compound; case; functional; remark; indium-115 quadrupolar coupling C_Q [MHz]; asymmetry η_Q of the quadrupole coupling tensor
a-InGaZnO4 at a low density of 5.53 g/cm³; "In atom (bonded to 6 O; 2.89 Å from the defect) at an O vacancy (charge 0; the missing O was bonded to 2 In, 1 Ga and 1 Zn; nearest metals Ga at 1.4 Å, Zn at 1.6 Å, In at 2.5 Å, In at 2.9 Å and Ga at 3.1 Å)"; r2SCAN meta-GGA; "such values missed their lab check, which had only other elements; a learned potential made the glass"; 240; 0.56